crystal  symmetry  functional  ΔHf [eV atom⁻¹]  lab value
Sr3Cu2Cd2Sb4  P-3m1  r²SCAN+rVV10  -0.73  -
C₂PSc₆Se₃  C2/m  r2SCAN meta-GGA  -1.53  -
CuSeO4  C2221  r²SCAN+U  -0.74  CuSeO4 (phase not stated): formation enthalpy -114.36 kcal/mol (298 K)
NbCoRhPt  Pmmm  r2SCAN meta-GGA  -0.49  -
Sc12AgAl3  P4/mmm  r2SCAN meta-GGA  -0.20  -
MgPd₈  I4/mmm  r2SCAN meta-GGA  -0.23  -
D022 Al₃Ti  I4/mmm  r2SCAN meta-GGA  -0.43  formation enthalpy -146.4 kJ/mol (DO22, 298 K)
Cl₆InNaTi  P312  r²SCAN+U+rVV10  -1.62  -